Computed values

| formula | symmetry | case | theory | result |
|---|---|---|---|---|
| rhombohedral Sc4CuAl7 | R-3m, no. 166 | - | r2SCAN | mean energy of a set of vacancies 1.55 eV |
| Ba3Y2Zr2Si16N28 | P3m1 | compare: mixture | BEEF-vdW | formation energy in BEEF-vdW -1.164 eV per atom; spread of the formation energy over BEEF-vdW's ensemble 0.174 eV per atom; spread of the energy above the mixture of its competing phases 7 meV per atom; share of the ensemble in which it lies below the mixture of its competing phases 0.00 % |